{"compound": "Zr6Pd16Al7", "space_group": "Fm-3m, #225", "method": "r2SCAN meta-GGA", "mean Bader charge (Zr) [e]": 1.64, "mean Bader charge (Pd) [e]": -1.39, "mean Bader charge (Al) [e]": 1.77}
{"compound": "Sc4Ag3Sn", "space_group": "P4/mmm, #123", "method": "r2SCAN meta-GGA", "mean Bader charge (Sc) [e]": 1.51, "mean Bader charge (Ag) [e]": -1.48, "mean Bader charge (Sn) [e]": -1.62}
{"compound": "RbTaOBr4", "space_group": "C2", "method": "r²SCAN+rVV10", "mean Bader charge (Rb) [e]": 0.84, "mean Bader charge (Ta) [e]": 2.60, "mean Bader charge (O) [e]": -1.16, "mean Bader charge (Br) [e]": -0.57}
{"compound": "KRhF5", "space_group": "Imma", "method": "r2SCAN meta-GGA", "mean Bader charge (K) [e]": 0.93, "mean Bader charge (Rh) [e]": 2.03, "mean Bader charge (F) [e]": -0.59}
{"compound": "CsRbTl2Cl8", "space_group": "I-4, #82", "method": "r²SCAN+rVV10", "mean Bader charge (Cs) [e]": 0.88, "mean Bader charge (Rb) [e]": 0.88, "mean Bader charge (Tl) [e]": 1.37, "mean Bader charge (Cl) [e]": -0.56}
{"compound": "Ti2MnIr2AuAl2", "space_group": "P-4m2", "method": "r2SCAN meta-GGA", "mean Bader charge (Ti) [e]": 1.49, "mean Bader charge (Mn) [e]": -0.51, "mean Bader charge (Ir) [e]": -2.51, "mean Bader charge (Au) [e]": -1.34, "mean Bader charge (Al) [e]": 1.94}
{"compound": "Ag5AuSe3", "space_group": "P-1, #2", "method": "r2SCAN meta-GGA", "mean Bader charge (Ag) [e]": 0.32, "mean Bader charge (Au) [e]": -0.05, "mean Bader charge (Se) [e]": -0.52}
{"compound": "ThCr2Si2-type LaCo2Si2", "method": "r2SCAN meta-GGA", "mean Bader charge (La) [e]": 1.52, "mean Bader charge (Co) [e]": -0.53, "mean Bader charge (Si) [e]": -0.23}